[r2SCAN+U] iron molybdenum oxide (FeMo2O4) (I41/amd): calculated electronic band gap = 2.6 eV